DFT results

r2SCAN+D3(BJ) run on rhombohedral ScAgTe2 (R3m) finished: energy relative to the P-3m1 structure = 15.39 meV/atom
RPA@r2SCAN run on hexagonal germanium monophosphide (P-6m2) (remark: doubtful: it includes the strain energy of another functional's geometry) finished: energy relative to the P-3m1 structure = 362.9 meV/atom
WC run on BaSi2 (P6/mmm) (remark: doubtful: it includes the strain energy of another functional's geometry) finished: energy relative to the P-3m1 structure = 23.07 meV/atom
MACE-MPA-0 (machine-learned potential) run on beta-niobium hemicarbide finished: energy relative to the P-3m1 structure = 17.75 meV/atom
optB88-vdW run on orthorhombic MgZn2O3 (Imm2) finished: energy relative to the P-3m1 structure = 8.99 meV/atom
BLYP run on rhombohedral SrAg2Se2 (R-3m) finished: energy relative to the P-3m1 structure = 63.97 meV/atom
PET-OMAD-S (machine-learned potential) run on rhombohedral lanthanum sesquioxide (R-3) finished: energy relative to the P-3m1 structure = 32.17 meV/atom